Computed values

When Zn(Ga) in β-Ga₂O₃ in #12 (charge +1, spin 1, on the Ga site with 4 O at a mean 1.84 Å, about Cs symmetry, nucleus: Ga with 4 O at 1.82 to 1.87 Å, 3.22 Å from the atom with the most spin, mean of 2 alike) is calculated with HSE06 hybrid DFT (remark: the isotropic part lacks core polarization), the ⁶⁹Ga A-tensor eigenvalue of least magnitude is -13.1 MHz, the middle principal value of A(⁶⁹Ga) by magnitude is -13.9 MHz and the largest-magnitude principal value of the ⁶⁹Ga hyperfine tensor is -14.0 MHz.

When F(O)–Li(Zn) in Ga1 In1 O4 Zn1 in #10 (Ga and Zn ordered in rows, charge +2, spin 1, on the O site with 3 In and 1 Zn at a mean 2.12 Å, about C1 symmetry, nucleus: Ga with 5 O at 1.87 to 2.11 Å, 1.91 Å from the atom with the most spin) is calculated with HSE06 hybrid DFT (remark: the isotropic part lacks core polarization), the ⁶⁹Ga A-tensor eigenvalue of least magnitude is -39.8 MHz, the middle principal value of A(⁶⁹Ga) by magnitude is -40.9 MHz and the largest-magnitude principal value of the ⁶⁹Ga hyperfine tensor is -41.8 MHz.

When Ge on N's site in wurtzite GaN in P63mc (charge +1, spin 1, about C3v symmetry, nucleus: Ga with 4 N at 1.94 to 1.96 Å, 3.75 Å from the atom with the most spin, mean of 3 alike) is calculated with HSE06 hybrid DFT (remark: the isotropic part lacks core polarization), the ⁶⁹Ga A-tensor eigenvalue of least magnitude is -8.14 MHz, the middle principal value of A(⁶⁹Ga) by magnitude is -8.73 MHz and the largest-magnitude principal value of the ⁶⁹Ga hyperfine tensor is -9.07 MHz.

We ran HSE06 hybrid DFT on V(Ga) in Ga1 P1 (charge 0, spin 3/2, about Td symmetry, nucleus: Ga with 4 P at 2.36 to 2.37 Å, 5.98 Å from the atom with the most spin, mean of 12 alike) (remark: the isotropic part lacks core polarization) and found that its ⁶⁹Ga A-tensor eigenvalue of least magnitude is 1.18 MHz, its middle principal value of A(⁶⁹Ga) by magnitude is 1.23 MHz and its largest-magnitude principal value of the ⁶⁹Ga hyperfine tensor is 3.27 MHz.

We ran HSE06 hybrid DFT on O(As)–V(Ga) in As1 Ga1 (charge 0, spin 1, about Cs symmetry, nucleus: Ga with 4 As at 2.44 to 2.47 Å, 2.44 Å from the atom with the most spin, mean of 2 alike) (remark: the isotropic part lacks core polarization) and found that its ⁶⁹Ga A-tensor eigenvalue of least magnitude is -19.8 MHz, its middle principal value of A(⁶⁹Ga) by magnitude is -23.7 MHz and its largest-magnitude principal value of the ⁶⁹Ga hyperfine tensor is -25.1 MHz.

We ran HSE06 hybrid DFT on C on Si's site next to Ga on Si's site in α-quartz SiO2 in P3221 (charge 0, spin 1/2, about C1 symmetry, nucleus: Ga with 4 O at 1.77 to 1.95 Å, part of the defect, 3.55 Å from the atom with the most spin) (remark: the isotropic part lacks core polarization) and found that its ⁶⁹Ga A-tensor eigenvalue of least magnitude is -0.28 MHz, its middle principal value of A(⁶⁹Ga) by magnitude is -0.30 MHz and its largest-magnitude principal value of the ⁶⁹Ga hyperfine tensor is 0.88 MHz.